Calculated properties

diamond (C), substitutional Sb dopant (Sb_C), site fraction 1/54 by PBEsol (remark: doubtful: it includes the strain energy of another functional's geometry) => substitution energy E_sub 15.70 eV
NiCu2 [C2/m], (110) slab, slab thickness = 4.9 Å by EAM (force field) => specific surface energy 2.60 J/m2
Mg2CdZnS2O2 [Pm], substitutional N on the O site (N_O) (next to 2 Mg), 12.5% N-doped by HSE06@PBE => calculated largest eigenvalue gap in the neighborhood of the Fermi level 1.413 eV, calculated E_gap (HOMO-LUMO) 1.413 eV, total magnetic moment per cell 1 μ_B, largest atomic spin magnetic moment 0.244 μ_B
LiMg2Pt [Fm-3m], neutral Mg vacancy (V_Mg), 32 atoms/cell by PBEsol => mean density of states in a window of roughly ±0.4 eV centred on E_F 0.349 states/eV per atom
HfZr7C6N2 [C2/m] by r2SCAN => volume per atom 12.8 Å3/atom
Cu3Al4 [C2/m], (100) slab, slab thickness = 13.0 Å by EAM (force field) => specific surface energy 1.22 J/m2
wurtzite AlN, neutral N vacancy (V_N), 36 atoms/cell by r2SCAN => total magnetic moment per cell 1 μ_B, largest atomic spin magnetic moment 0.044 μ_B
BaH2 [Pnma], (100) slab, slab thickness = 6.6 Å by WC => ionization potential (IP) 4.67 eV
WMoSTe3 [Pmc2_1], 2D slab, 2 monolayers by HSE06@PBE => calculated electronic band gap 1.17 eV
Ta2WMoP4 [Amm2], neutral Ta vacancy (V_Ta) (site 1 of 2), 24 atoms/cell by r2SCAN => mean density of states in a window of roughly ±0.4 eV centred on E_F 0.347 states/eV per atom
Bi2O2Se [I4/mmm], (100) slab, slab thickness = 3.9 Å by PBE => electron affinity 3.47 eV
In5P4As [Imm2], (100) slab, slab thickness = 4.2 Å by PBE => calculated direct band gap 1.766 eV
cuprite Cu2O by HSE06 => calculated electronic band gap 2.08 eV; vs expt.: band gap 2.17 eV
Ga2AlAsSb2 [P3m1], (11-20) surface, 4.2 Å film by PBE => electron affinity 3.44 eV
tetragonal FeTe, 2D slab, 4 monolayers by PBEsol => magnetization M 1.00 μ_B/atom
TaW3S4Se4 [P3m1], substitutional Sc on the W site (Sc_W) (site 1 of 3), site fraction 1/9 by PBE => mean density of states in a window of roughly ±0.4 eV centred on E_F 0.327 states/eV per atom